crystal  case  method  remark  Morse estimate of the anharmonic vibrational wave number [cm⁻¹]
Q³ α-cristobalite SiO2(101) surface (4.9 SiOH nm⁻²)  band of the O-H stretch of hydrogen-bonded OH bonded to Hf and Si (one mode per cell) at the reacting site before the step O-HfCl3* + Me2NNH2 → O-HfCl2(NHNMe2)* + HCl (earlier: HfCl4 binds at O-H and loses Cl as HCl), cell area 1.6 nm²  r2SCAN+rVV10  such values missed their lab check in r2SCAN+rVV10; rough for a hydrogen-bonded group  3326
β-Si3N4(0001) with surface densities of 6.0 nm⁻² for NH2 and 6.0 nm⁻² for NH  band of the N-H stretch of weakly hydrogen-bonded NH bonded to two Si (3 modes per cell) at the reacting site before the step N-H* + HfBr4 → N-HfBr3* + HBr, cell area 1.5 nm²  r2SCAN+rVV10  such values missed their lab check in r2SCAN+rVV10; rough for a hydrogen-bonded group  3222